- bare, unpassivated NiSi(010) (space group No. 62, Pnma setting, b shortest), surface Si atom (bonded to 4 Ni and Si, and to Si of the adsorbate; 0.1 Å above the adsorbate-free surface's top heavy atom; one of 2 alike) beside reacted SiH3 (split into SiH2 (on Ni and Si) and H (on Si)), θ = 0.89 nm⁻²: r2SCAN+rVV10 (remark: the thin slab distorts; the surface is metastable, as it has a lower form; other products may be lower) smallest bonded Si–Ni distance 2.27 Å, length of the longest silicon–nickel bond 2.45 Å, internuclear distance of the silicon-silicon bond 2.54 Å, Si–Si bond length to the adsorbate 2.35 Å